r2SCAN meta-GGA predicts that the (110) surface of C (space group Fd-3m) (18.9 Å slab, relaxed in the 1×1 cell, cut between atomic planes 1.26 Å apart) (remark: on a k-mesh that may miss the band edges) has a calculated band gap of the slab (with its surface states) of 0.00 eV.

r2SCAN meta-GGA gives Cl substituting for Rh at the Σ5 (310)[001] symmetric tilt grain boundary in RhAl with the CsCl structure (substituting on the most open Rh site, one solute atom per 0.84 nm²) (remark: not checked against measurements; the solute relaxes over 1 Å off that site) a segregation energy from a substitutional site in bulk RhAl (negative if bound) of -1.96 eV.

a mean-field microkinetic model on r2SCAN+rVV10//rev-vdW-DF2 (worse than guessing on published processes) predicts that the Sc(Me-amd)3/Al(CH3)3 thermal ALD process for Al3Sc on Al/Sc-terminated Al3Sc(111) (doses: 10 Pa for 2 s then 100 Pa for 10 s, with 5 s purges, Me-amd: N,N'-dimethylacetamidinate) (remark: this model missed its lab check; the precursor already loosens a ligand as it lands; the model has no sink for the precursor's carbon, so any that stays limits growth; no growth of Al3Sc, with solid C favoured; that may be false, as this functional puts deposition too far uphill; the co-reactant alone keeps depositing its own metal) has a net Al growth per cycle (300 °C) of 0.79 atoms/nm² and a net Sc growth per cycle (300 °C) of 0.00 atoms/nm².

transition-state theory on optB88-vdW//r2SCAN+rVV10 gives H2O adsorbed on a full inhibitor layer of benzenethiol (bound by PhSH + NH2* → C6H5S* + NH3; 3.4 per nm²) on amorphous Si3N4 with surface densities of 4.3 NH2 and 4.3 NH per nm² (1.16 nm² cell, gas at 10 Pa) (remark: r2SCAN+rVV10 missed its lab check on layers' densities and losses; one patch of a glass that a learned potential made; the slab has a lower form) a log10 of the equilibrium fractional coverage by the intact molecule, ignoring reactions (250 °C) of -9.2.

transition-state theory on rev-vdW-DF2//r2SCAN+rVV10 gives the reaction GeH4(g) → GeH3* + H* (dissociative adsorption) at the two atoms of one dimer (bare Si and bare Si) on clean Si(001)-2×1 with one Sn atom at the nearest top-layer site of the same type, not bonded to the site (2.36 nm² cell) (remark: r2SCAN+rVV10 missed its lab check on barriers) a log10 of the rate of crossing the barrier in s⁻¹ (from the gas at 1 Torr, per free site, 400 °C) of 2.4, a log10 of the rate of crossing the barrier in s⁻¹ (from the gas at 1 Torr, per free site, 600 °C) of 2.5, a log10 of the rate of crossing the barrier in s⁻¹ (from the gas at 1 Torr, per free site, 800 °C) of 2.7, a log10 of the rate of crossing the barrier in s⁻¹ (from the gas at 1 Torr, per free site, 1000 °C) of 2.8, a log10 of the rate constant of crossing the barrier in s⁻¹ (from the adsorbed state, 400 °C) of 9.5 and a log10 of the rate constant of crossing the barrier in s⁻¹ (from the adsorbed state, 600 °C) of 10.1.

ωB97X-D3(BJ) predicts that gaseous AlCl(AsH3) (name: (arsine)chloroaluminium) has a Al-Cl distance of 2.175 Å, a Al-As distance of 3.195 Å and a As-Al-Cl angle of 76 degrees.

ωB97X-D3(BJ) predicts that the H2O···Si(O)(OSiH3)2 reactant complex on the gas-phase reaction path to Si(OH)2(OSiH3)2 (singlet; second reactant: a molecular model of a silanone, which is an Si=O; surface modeled: silica) has an entropy at 298 K and 1 bar relative to the separated reactants of -139.3 J/(mol K) and a total Hirshfeld charge on the first reactant's atoms of 0.35 e.

r2SCAN meta-GGA gives crystalline InP (F-43m) containing 6.25 C_P impurities per hundred P sites (1.2×10²¹ cm⁻³) (periodic array of neutral dopants, at the undoped r2SCAN+rVV10 lattice, no spin-orbit coupling) (remark: not checked against measurements) a band velocity relative to the undoped band's (corrected for the array's band folding, at the Fermi surface) of 0.97, a spectral weight kept by the unfolded band (at the Fermi surface) of 97 %, a share of the band on C (at the Fermi surface) of 5.5 % and a share of the band on the replaced atom before doping (at the Fermi surface) of 4.6 %.

binary-encounter-Bethe (BEB) theory on Hartree-Fock orbitals with an ωB97M-V threshold predicts that gaseous BiF (name: bismuth monofluoride) (remark: not checked against measurements) has a peak total electron-impact ionization cross section of 5.55 Å² and an electron energy at the peak of the ionization cross section of 64 eV.

r2SCAN with HSE06 band edges gives a Zr-on-Ge substitution in ordered Ge0.25Si0.75 (space group P-4m2) (an ordered alloy) (remark: this method missed its lab check) an only stable charge of 0.00 e.

r2SCAN meta-GGA predicts that an O atom (neighbours Ga at 1.87 Å (which has 3 O), Ga at 1.91 Å (4 O), In at 2.29 Å (6 O), In at 2.46 Å (6 O); 2.96 Å from the defect) at an O vacancy (charge +1; the missing O was bonded to 2 Ga and 2 Zn; nearest metals Zn at 1.8 Å, Ga at 2.1 Å, Ga at 2.4 Å, Zn at 2.6 Å and Ga at 3.1 Å) in amorphous InGaZnO4 of low density (5.53 g/cm³) (remark: not checked against measurements; a learned potential made the glass; this form is never the stable one in HSE06) has an isotropic ¹⁷O hyperfine coupling of -27.2 MHz, a principal ¹⁷O hyperfine value (smallest in size) of -17.9 MHz, a principal ¹⁷O hyperfine value (middle in size) of -18.1 MHz and a principal ¹⁷O hyperfine value (largest in size) of -45.6 MHz.

DFT-LDA gives polar orthorhombic (Pca21) HfO2 with Mg on 3.12% of the cation sites and compensating vacancies on 1.56% of the O sites (stress-free, one quasi-random Hf31MgO63 cell, lowest unconstrained path found for polarization reversal in 32 formula units) (remark: not checked against measurements) a switching barrier of 53.1 meV per formula unit.

ωB97X-D3(BJ) gives gaseous BMe(OtBu) (name: (tert-butoxo)(methyl)boron) a Hirshfeld charge on the B atom of 0.11 e, a Hirshfeld charge on the methyl ligand of -0.06 e, a Hirshfeld charge on the tert-butoxo ligand of -0.05 e, a Hirshfeld spin population on the B atom of 0.70, a Hirshfeld spin population on the methyl ligand of 0.13 and a Hirshfeld spin population on the tert-butoxo ligand of 0.17.

PBE0-D3(BJ)//ωB97X-D3(BJ) predicts that the gas-phase oxidative addition Rh(C2H4)2(acac) + HCl → RhH(C2H4)2(acac)Cl (acac: acetylacetonate) (remark: the same calculation in ωB97M-V missed its lab check on activation energies) has an activation enthalpy at 298 K (from separated reactants, singlet path) of 53.8 kJ/mol.

rev-vdW-DF2 predicts that the reaction (Cp)* → cyclo[CCHCHCHCH]* + H* on Si-terminated IrSi(011) (axes b < a < c) has a C-H distance in the transition state (breaking bond) of 1.54 Å, a magnitude of the transition state's imaginary frequency (rigid slab) of 775 cm-1, a net Bader charge on the adsorbate in the transition state of -0.50 e and a zero-point correction to the forward barrier of -0.14 eV.

LAK on r2SCAN geometries gives GaAs (F-43m) with Se replacing 3.12% of the As atoms (6.9×10²⁰ cm⁻³) (periodic array of neutral dopants, at the undoped r2SCAN lattice, no spin-orbit coupling) (remark: not checked against measurements) a number of free electrons per dopant of 1.